Task: estimate the optB88-vdW result for a BaSrAg₂Zn₂(11-20) slab (P-3m1) (6.9 Å thick film).
Answer: work function φ 2.27 eV